At the transition-state theory on optB88-vdW//r²SCAN+rVV10 (no better than guessing on published processes) level, the initial uptake of HfCl4 with no inhibitor on clean C54-TiSi$_{2}$(001) relative to a-SiO$_{2}$ with a surface coverage of 4.1 OH nm⁻² (under 10 Pa of precursor) (remark: r2SCAN+rVV10 missed its lab check on sticking probabilities; first steps on ideal surfaces, not a film's selectivity; one patch of a glass that a learned potential made; the slab has a lower form; this approach missed its lab check on selectivity; uptake on TiSi2(001) may be too high) shows a lg of the uptake rate on TiSi$_{2}$(001) relative to that on SiO$_{2}$, at 150 °C of 0.0, a lg of the uptake rate on TiSi$_{2}$(001) relative to that on SiO$_{2}$, at 250 °C of 0.0 and a lg of the uptake rate on TiSi$_{2}$(001) relative to that on SiO$_{2}$, at 350 °C of 0.1.